* La6CO5 in C2/m, neutral La vacancy (site 2 of 2), 36-atom cell: DFT-PBEsol density of states within about 0.4 eV of the Fermi level 0.338 states/eV per atom
* Ti<sub>4</sub>MoSi<sub>3</sub> in No. 65: DFT-PBEsol density of states within about 0.4 eV of the Fermi level 0.793 states/eV per atom
* Zr<sub>5</sub>Ga<sub>4</sub> in No. 193, germanium-for-gallium substitution (Ge<sub>Ga</sub>) (8-fold site), 1 in 16: r2SCAN+SOC density of states within about 0.4 eV of the Fermi level 0.828 states/eV per atom
* ordered Mg<sub>0.5</sub>Zn<sub>0.5</sub>La in No. 123, yttrium-for-lanthanum substitution (Y<sub>La</sub>), 1 in 16: HSE12s density of states within about 0.4 eV of the Fermi level 0.834 states/eV per atom
* YScCu in No. 157, neutral yttrium vacancy defect (Vac<sub>Y</sub>), 27-atom cell: r2SCAN+D3(BJ) density of states within about 0.4 eV of the Fermi level 0.834 states/eV per atom
* Zr<sub>7</sub>C<sub>2</sub>N<sub>5</sub> in No. 2, neutral hydrogen interstitial (H<sub>i</sub>), 28-atom cell: DFT-PBEsol density of states within about 0.4 eV of the Fermi level 0.285 states/eV per atom
* Mg<sub>3</sub>Pd<sub>3</sub>In in No. 166: DFT-PBEsol density of states within about 0.4 eV of the Fermi level 0.356 states/eV per atom
* Rh2Al3In3 in Pmc21: DFT-r2SCAN density of states within about 0.4 eV of the Fermi level 0.331 states/eV per atom
* Pt<sub>2</sub>AgGa in No. 69: SG4 density of states within about 0.4 eV of the Fermi level 0.273 states/eV per atom
* Ba<sub>2</sub>MgAu<sub>4</sub>Si<sub>3</sub> in No. 115, neutral silicon vacancy defect (Vac<sub>Si</sub>) (4-fold site), 40-atom cell: r2SCAN+SOC density of states within about 0.4 eV of the Fermi level 0.427 states/eV per atom
* VNi<sub>2</sub>Ru<sub>2</sub>Si<sub>3</sub> in No. 115: DFT-r2SCAN density of states within about 0.4 eV of the Fermi level 0.576 states/eV per atom
* RuPdP in No. 216, platinum-for-palladium substitution (Pt<sub>Pd</sub>), 1 in 8: DFT-PBEsol density of states within about 0.4 eV of the Fermi level 0.432 states/eV per atom
* RuNa2F6 in #162, Mg incorporated on the Na sublattice, 1 in 6: DFT-PBEsol density of states within about 0.4 eV of the Fermi level 0.443 states/eV per atom, spin polarisation near the Fermi level -96.06 %, net spin moment of the cell 5 μB, largest spin moment on one atom 1.060 μB
* TiAl2 in Cmmm, Ag substituting for Ti, 8.33% Ag: mBEEF density of states within about 0.4 eV of the Fermi level 0.452 states/eV per atom
* Au<sub>2</sub>CuAlTe<sub>4</sub> in No. 121, zinc-for-copper substitution (Zn<sub>Cu</sub>), 1 in 4: DFT-PBEsol density of states within about 0.4 eV of the Fermi level 0.466 states/eV per atom
* Hf<sub>6</sub>O in No. 148: DFT-r2SCAN density of states within about 0.4 eV of the Fermi level 0.501 states/eV per atom
* NbSn<sub>3</sub>S<sub>8</sub> in No. 156, antimony-for-sulfur substitution (Sb<sub>S</sub>) (site 3 of 8), 1 in 24: HSE06+D3(BJ) density of states within about 0.4 eV of the Fermi level 0.245 states/eV per atom
* Ti<sub>2</sub>InN in No. 194: HISS density of states within about 0.4 eV of the Fermi level 0.320 states/eV per atom
* La<sub>8</sub>Rh<sub>5</sub>Co in No. 82, palladium-for-rhodium substitution (Pd<sub>Rh</sub>) (site 1 of 2), 1 in 10: DFT-r2SCAN density of states within about 0.4 eV of the Fermi level 0.578 states/eV per atom
* BaMnAl<sub>3</sub> in No. 221, neutral barium antisite on the aluminum site (Ba<sub>Al</sub>), 40-atom cell: DFT-HSE06 (remark: doubtful) density of states within about 0.4 eV of the Fermi level 0.241 states/eV per atom
* Yb<sub>2</sub>CdS<sub>4</sub> in No. 141, silver-for-cadmium substitution (Ag<sub>Cd</sub>), 1 in 4: r2SCAN+SOC density of states within about 0.4 eV of the Fermi level 2.538 states/eV per atom
* MgYSc<sub>2</sub>Cu<sub>4</sub> in No. 166, neutral scandium vacancy defect (Vac<sub>Sc</sub>), 32-atom cell: optPBE-vdW density of states within about 0.4 eV of the Fermi level 0.715 states/eV per atom
* Heusler TiCo<sub>2</sub>Ga, scandium-for-titanium substitution (Sc<sub>Ti</sub>), 1 in 8: vdW-DF2 density of states within about 0.4 eV of the Fermi level 0.572 states/eV per atom, spin polarisation near the Fermi level 43.24 %, net spin moment of the cell 6.934 μB, largest spin moment on one atom 0.521 μB
* MnAsS4, Ge substituting for As in a sheet, 1 in 6: DFT-PBEsol density of states within about 0.4 eV of the Fermi level 0.233 states/eV per atom, spin polarisation near the Fermi level -56.69 %, net spin moment of the cell 13 μB, largest spin moment on one atom 2.323 μB